Calculated properties

Task: estimate the HSE result for GaPd3Mg2 (P-3m1) (keeping the Mg2Pd3Sn lattice).
Answer: density of states within about 0.2 eV of the Fermi level 0.322 states/eV per atom